1. rock salt europium telluride: rVV10 (remark: the same as without the splitting, since it is a metal in rVV10) highest zone-centre mode frequency (LO/TO splitting included) 114 cm^-1; vs lab value: EuTe (phase not stated): zone-centre LO phonon 145 cm⁻¹ (1.8 K, resonant Raman scattering)
2. rock salt sodium fluoride: BLYP highest zone-centre mode frequency (LO/TO splitting included) 388 cm^-1, ω_LO(Γ) 388 cm^-1; vs lab value: zone-centre LO phonon 419 cm⁻¹ (NaCl structure, 298 K, IR reflectivity analysis)
3. K3SbS4 (Cmc21): r2SCAN+D3 highest zone-centre mode frequency (LO/TO splitting included) 390 cm^-1
4. tetragonal yttrium lithium fluoride: DFT (PBE) highest zone-centre mode frequency (LO/TO splitting included) 550 cm^-1
5. xenotime yttrium phosphate (No. 141): revPBE highest zone-centre mode frequency (LO/TO splitting included) 1120 cm^-1
6. cadmoselite (cadmium selenide): r2SCAN+rVV10 highest zone-centre mode frequency (LO/TO splitting included) 207 cm^-1; vs lab value: zone-centre LO phonon 207.1 cm⁻¹ (wurtzite, single crystal, 300 K, 785 nm excitation, Raman scattering)
7. NaCl-type silver(I) fluoride: DFT-LDA (remark: the same as without the splitting, since it is a metal in LDA) highest zone-centre mode frequency (LO/TO splitting included) 211 cm^-1; vs lab value: zone-centre LO phonon 9.6 THz (NaCl structure)
8. portlandite slaked lime: BLYP highest zone-centre mode frequency (LO/TO splitting included) 3700 cm^-1
9. potassium lead chloride (No. 14): r2SCAN+rVV10 (remark: it relaxed far from the starting structure) highest zone-centre mode frequency (LO/TO splitting included) 231 cm^-1
10. thulium phosphate (No. 141): RPBE highest zone-centre mode frequency (LO/TO splitting included) 1124 cm^-1
11. aluminum nitride (No. 216): r2SCAN+rVV10 highest zone-centre mode frequency (LO/TO splitting included) 915 cm^-1, ω_LO(Γ) 915 cm^-1; vs lab value: zone-centre LO phonon 902 cm⁻¹ (zincblende)
12. silver molybdate (No. 227): r2SCAN+D3 (remark: D3 may have made this false) highest zone-centre mode frequency (LO/TO splitting included) 869 cm^-1
13. KV4O10 (Cmcm): revPBE (remark: it relaxed far from the starting structure; the same as without the splitting, since it is a metal in revPBE) highest zone-centre mode frequency (LO/TO splitting included) 1037 cm^-1
14. CuFeS2 (I-42d): r2SCAN+rVV10 (remark: with PBEsol+U's ε∞) highest zone-centre mode frequency (LO/TO splitting included) 390 cm^-1
15. trigonal lithium hexafluorozirconate: PBE0 highest zone-centre mode frequency (LO/TO splitting included) 628 cm^-1
16. zinc blende indium phosphide (No. 216): r2SCAN+D4 highest zone-centre mode frequency (LO/TO splitting included) 342 cm^-1, ω_LO(Γ) 342 cm^-1; vs lab value: zone-centre LO phonon 345 cm⁻¹ (zincblende)
17. diamond cubic silicon: DFT (PBE) highest zone-centre mode frequency (LO/TO splitting included) 503 cm^-1; vs lab value: zone-centre LO phonon 521 cm⁻¹ (diamond, 298 K, Raman scattering)
18. rock salt sodium iodide: r2SCAN+D4 highest zone-centre mode frequency (LO/TO splitting included) 175 cm^-1, ω_LO(Γ) 175 cm^-1; vs lab value: zone-centre LO phonon 21.8 meV (300 K)
19. spinel mercury chromium sulfide: revPBE (remark: the same as without the splitting, since it is a metal in revPBE) highest zone-centre mode frequency (LO/TO splitting included) 349 cm^-1
20. 1T-titanium diselenide: optB88-vdW (remark: the same as without the splitting, since it is a metal in optB88-vdW) highest zone-centre mode frequency (LO/TO splitting included) 286 cm^-1
21. Nb2AlC MAX phase (P63/mmc): revPBE (remark: the same as without the splitting, since it is a metal in revPBE) highest zone-centre mode frequency (LO/TO splitting included) 626 cm^-1
22. monoclinic zinc tungstate: DFT (PBE) highest zone-centre mode frequency (LO/TO splitting included) 861 cm^-1
23. M-type hexaferrite SrFe₁₂O₁₉: r2SCAN+D3 (remark: D3 may have made this false; with HSE06's ε∞) highest zone-centre mode frequency (LO/TO splitting included) 739 cm^-1
24. beryllium (No. 194): PET-OMAD, harmonic, on a structure that the potential relaxed and DFT didn't (remark: the same as without the splitting, since it has no polar mode) highest zone-centre mode frequency (LO/TO splitting included) 701 cm^-1